DFT results

We ran r²SCAN+rVV10 on ScSbSe2Te [Cm] and found that its hole effective mass (harmonic mean over directions) is 0.295 m0.